DFT results

- CoAgCu2 (Pmm2, No. 25): HSE03 DOS near EF (about ±0.2 eV) 0.317 states/eV per atom, spin polarisation near the Fermi level -30.21 %, maximum local spin moment 2.192 Bohr magnetons
- CoPd5 (Cmmm, No. 65), at 5 gigapascals: r²SCAN-L DOS near EF (about ±0.2 eV) 1.211 states/eV per atom, spin polarisation near the Fermi level -54.28 %, maximum local spin moment 2.148 Bohr magnetons